Computed values

hybrid DFT (HSE06) predicts that a Si atom (bonded to 1 H at 1.49 Å and 3 Si at 2.27 to 2.36 Å; bonded to the added H; 2.0 Å into the Si from the interface) at a Si vacancy with added H (charge +1; 3.1 Å into the Si from the interface) in a stack of SiO2 on Si(001) (model 3) (remark: one small model of the interface; atoms move off their sites) has a ground-state IAO charge of Si of 0.01 e.
hybrid DFT (HSE06) gives a Si atom (bonded to 4 Si at 2.37 to 2.40 Å; 6.7 Å from the defect's centre; 1.6 Å into the Si from the Si/SiO2 interface at the channel's upper face) at interstitial H (charge -1; 2.7 Å into the amorphous SiO2 from the SiO2/ZrO2 interface nearest the channel's upper face) in a stack of (001) silicon with ZrO2 over an interlayer of SiO2 (remark: one small model of the interface) a ground-state IAO charge of Si of -0.18 e.
hybrid DFT (HSE06) predicts that a Si atom (bonded to 3 C at 2.13 to 2.18 Å and 3 Si at 2.49 to 2.56 Å; 1.2 Å from the defect's centre; 3.4 Å into the 4H-SiC from the interface at the Si face (0001) of 4H-SiC) at a C vacancy (charge -2; 3.8 Å into the 4H-SiC from the interface at the Si face (0001) of 4H-SiC) in a stack of 4H-SiC/SiO2 heterostructure formed on the polar faces (remark: one small model of the interface) has a ground-state IAO charge of Si of 0.52 e.
hybrid DFT (HSE06) predicts that a Si atom (bonded to 3 O at 1.64 to 1.69 Å and 1 N at 1.67 Å; bonded to the added N; 0.6 Å into the amorphous SiO2 from the interface) at an O vacancy with added N (charge -1; 0.3 Å into the monoclinic HfO2 from the interface) in a stack of monoclinic HfO2(001) film on an amorphous SiO2 substrate (remark: one small model of the interface) has a ground-state IAO charge of Si of 1.65 e.
hybrid DFT (HSE06) predicts that a Si atom (bonded to 3 O at 1.61 to 1.65 Å and 1 Si at 2.58 Å; 1.4 Å from the defect's centre; 3.4 Å into the amorphous SiO2 from the interface) at an O vacancy (charge 0; 3.1 Å into the amorphous SiO2 from the interface) in a stack of amorphous ZrO2 on amorphous SiO2 (remark: one small model of the interface) has a ground-state IAO charge of Si of 1.46 e.